1. intermetallic KHgCd (Pnma): r2SCAN D_calc 6.32 g cm⁻³, E_hull (compound itself excluded from the hull) 14 meV atom⁻¹, cohesion energy 0.99 eV/atom, DOS at the Fermi level 0.56 per eV per atom
2. SrOsPtB2 (Fdd2): PBE D_calc 10.37 g cm⁻³, E_hull (compound itself excluded from the hull) 39 meV atom⁻¹, cohesion energy 6.07 eV/atom, DOS at the Fermi level 0.18 per eV per atom
3. BOF (boron oxyfluoride) (Amm2): r2SCAN+D4 D_calc 2.39 g cm⁻³
4. Ta2Re2Ga (R-3m): r2SCAN D_calc 16.84 g cm⁻³, E_hull (compound itself excluded from the hull) 190 meV atom⁻¹, cohesion energy 7.00 eV/atom, DOS at the Fermi level 0.65 per eV per atom
5. FeO(OH) (iron oxyhydroxide) (P2₁/c): r2SCAN+U D_calc 4.53 g cm⁻³, E_hull (compound itself excluded from the hull) 32 meV atom⁻¹ [measured: FeO(OH) (goethite, Pnma): density 4.37 g/cm³ (mineral specific gravity)]
6. intermetallic EuCo₂Al₉ (P6/mmm): PBE D_calc 4.08 g cm⁻³, E_hull (compound itself excluded from the hull) -20 meV atom⁻¹, cohesion energy 3.98 eV/atom, DOS at the Fermi level 0.20 per eV per atom
7. RaFe4S7 (P1): r2SCAN D_calc 4.12 g cm⁻³, cohesion energy 4.26 eV/atom
8. CaRh6As4 (P-6m2): r2SCAN D_calc 9.31 g cm⁻³, cohesion energy 4.91 eV/atom, DOS at the Fermi level 0.47 per eV per atom